First-principles data

| compound | symmetry | system | functional | result |
|---|---|---|---|---|
| O$_4$PuZn | Pnc2 | - | r²SCAN+U | energy above hull 129 meV/atom; density 8.08 g/cm³ |
| Ag$_2$BiCa$_5$ | I4/mcm | - | r²SCAN | formation energy -0.49 eV/atom |
| C$_{16}$H$_{12}$BF$_4$FeNO$_2$ | P-1 | 57Fe Mössbauer resonance | r²SCAN+rVV10 | isomer shift against α-iron (Fe) -0.02 mm/s; quadrupole splitting (Fe) 1.41 mm/s; field gradient Vzz (Fe) 8.00 ×10²¹ V/m²; field gradient's asymmetry (Fe) 0.61 |
| Y4NiRh | C2/c | - | r²SCAN | states at the Fermi level per eV per atom of its element (Y 4d) 0.98; states at the Fermi level per eV per atom of its element (Ni 3d) 0.26; states at the Fermi level per eV per atom of its element (Rh 4d) 0.26 |
| Ag$_3$Ba$_3$Zn$_8$ | Immm | - | r²SCAN | mean Bader charge (Ba) 1.22 e; mean Bader charge (Ag) -0.61 e; mean Bader charge (Zn) -0.23 e |
| C$_{14}$H$_{18}$Br$_2$N$_2$S$_2$ | P-1 | - | r²SCAN+rVV10 | electrons per atom (filled shells, C 2p) 2.9; band centre from the valence band top (filled shells, C 2p) -4.97 eV; electrons per atom (filled shells, H 1s) 0.7; band centre from the valence band top (filled shells, H 1s) -4.99 eV; electrons per atom (filled shells, N 2p) 3.5; band centre from the valence band top (filled shells, N 2p) -3.89 eV |
| Au$_3$Ca$_2$La | Cmmm | - | r²SCAN | daylight through a 10 nm film 55 %; width of hyperbolic range 0.00 eV; mean interband ε2 from 800 to 2500 nm 26 |
| Br$_5$NpPu | P2$_1$/m | - | r²SCAN+rVV10 | mean Bader basin volume (Np) 22.6 Å³; mean Bader basin volume (Pu) 22.5 Å³; mean Bader basin volume (Br) 33.7 Å³ |
| Tl2Mg2Mo3O12 | P213 | - | r²SCAN | computed least direct gap with spin-orbit coupling 4.05 eV |
| Bi$_2$CaRh | P4/nmm | - | r²SCAN+rVV10 | field gradient Vzz (Ca) -1.20 ×10²¹ V/m²; field gradient's asymmetry (Ca) 0.00; quadrupole coupling size (Ca) 1.18 MHz; highest NQR line (Ca) 0.253 MHz; field gradient Vzz (Rh) -0.66 ×10²¹ V/m²; field gradient's asymmetry (Rh) 0.00 |
| Cs3VO3S | P21/m | - | r²SCAN+rVV10 | electrons per atom (filled shells, Cs 5p) 5.9; band centre from the valence band top (filled shells, Cs 5p) -7.25 eV; electrons per atom (filled shells, V 3d) 3.1; band centre from the valence band top (filled shells, V 3d) -2.84 eV; electrons per atom (filled shells, O 2p) 4.9; band centre from the valence band top (filled shells, O 2p) -2.10 eV |
| LiCa2FeN2 | P42/mnm | - | r²SCAN | electron mass (in the ab plane) 0.72 m_e |